Simulation summary

At the DFT-HSE06 level, a neutral Zn-on-Cd antisite (site 3 of 5) in Cd₅S₆SeZn₂ [R3m] (42-atom cell, from the pure elements) (remark: doubtful: it includes the strain energy of another functional's geometry) shows a formation energy of -0.4 eV.

According to DFT-HSE06, a neutral B interstitial in C₄Nb₃Ti₅ [Cm] (24-atom cell, from the pure elements) (remark: doubtful: it includes the strain energy of another functional's geometry) has a formation energy of -1.4 eV.

According to DFT-r2SCAN, a neutral missing Ge atom in GeRb₂Zn [Cmcm] (32-atom cell, from the pure elements) has a formation energy of 2.2 eV.

According to r2SCAN+SOC, a neutral H interstitial in MgAg2Cu [I-4m2] (36-atom cell, from the pure elements) (remark: doubtful: it includes the strain energy of another functional's geometry) has a formation energy of 0.5 eV.

According to DFT-HSE06, a neutral B interstitial in BaRu2BP [I4mm] (25-atom cell, from the pure elements) (remark: doubtful: it includes the strain energy of another functional's geometry) has a formation energy of 2.4 eV.

According to AM05, a neutral missing In atom (site 1 of 3) in AsGa₅In₃P₇ [Pmm2] (32-atom cell, from the pure elements) (remark: doubtful: it includes the strain energy of another functional's geometry) has a formation energy of 3.9 eV.

According to DFT-r2SCAN, a neutral Mg-on-In antisite in In₂Mg₅Sr [Immm] (24-atom cell, from the pure elements) has a formation energy of 1.2 eV.

At the DFT-HSE06 level, a neutral Ge-on-Tl antisite in Cl₆GeMnTl₂ [R3̄] (30-atom cell, from the pure elements) (remark: not the ground state; doubtful: it includes the strain energy of another functional's geometry) shows a formation energy of 3.0 eV.

At the DFT-r2SCAN level, a neutral La vacancy in La2Zn7Ga [P-4m2] (30-atom cell, from the pure elements) shows a formation energy of 4.0 eV.

According to DFT-PBEsol, a neutral Bi vacancy in Ba3Bi4O12 [Im-3] (38-atom cell, from the pure elements) has a formation energy of 6.8 eV.

According to DFT-r2SCAN, a neutral missing Ti atom (next to 8 Ge and 4 Ti) in Ge₄HfTi₃ [Pmmm] (32-atom cell, from the pure elements) has a formation energy of 2.2 eV.

According to PET-MAD-S 1.6 (machine-learned potential), a neutral missing La atom in Al₄Cu₃La₂Zn [P4̄m2] (30-atom cell, from the pure elements) has a formation energy of 4.2 eV.

According to DFT-r2SCAN, a neutral Pt-on-Ga antisite (site 1 of 3) in Ga₄Pt₃RuY₂ [P4̄m2] (30-atom cell, from the pure elements) (remark: doubtful: it includes the strain energy of another functional's geometry) has a formation energy of 0.7 eV.

According to DFT-HSE06, a neutral Co interstitial in Ba₂LaO₆Ru [R3̄] (30-atom cell, from the pure elements) (remark: not the ground state; doubtful: it includes the strain energy of another functional's geometry) has a formation energy of 1.6 eV.

At the DFT (LDA) level, a neutral missing Ag atom in Ag₂F₅Pd [P1̄] (32-atom cell, from the pure elements) (remark: doubtful: it includes the strain energy of another functional's geometry) shows a formation energy of 0.4 eV.

According to DFT (LDA), a neutral Zr-on-Ba antisite (site 2 of 2) in Ba₃O₉Ti₂Zr [P3̄m1] (30-atom cell, from the pure elements) (remark: doubtful: it includes the strain energy of another functional's geometry) has a formation energy of 4.6 eV.

At the DFT-PBEsol level, a neutral missing Te atom (site 2 of 2) in AsLa₄Te₃ [R3̄m] (32-atom cell, from the pure elements) shows a formation energy of 4.0 eV.

According to PET-OMat-S (machine-learned potential), a neutral missing Ti atom in NaO₄Ti₂ [Fd3̄m] (28-atom cell, from the pure elements) has a formation energy of 2.9 eV.

According to DFT-PBEsol, a neutral missing S atom (site 5 of 5) in Mg₂Pb₂S₅Sn [R3m] (30-atom cell, from the pure elements) has a formation energy of 2.6 eV.

At the MACE-MPA-0 (machine-learned potential) level, a neutral missing O atom (2-fold site) in KNaO₆Ta₂ [Amm2] (40-atom cell, from the pure elements) shows a formation energy of 5.1 eV.

According to optB88-vdW, a neutral O vacancy (site 2 of 7) in LiInP2O7 [P21] (44-atom cell, from the pure elements) (remark: doubtful: it includes the strain energy of another functional's geometry) has a formation energy of 4.2 eV.

At the DFT-PBEsol level, a neutral missing Sb atom in MnO₈Sb₂Sn [Cmmm] (24-atom cell, from the pure elements) (remark: not the ground state) shows a formation energy of 4.8 eV.

At the SOGGA level, a neutral missing Mg atom in HgMgS₂ [I4̄2d] (40-atom cell, from the pure elements) (remark: doubtful: it includes the strain energy of another functional's geometry) shows a formation energy of 5.5 eV.

At the DFT-r2SCAN level, a neutral Al vacancy (next to 8 Al and 4 Ta) in TaCuAl6 [P4/mmm] (32-atom cell, from the pure elements) shows a formation energy of 1.1 eV.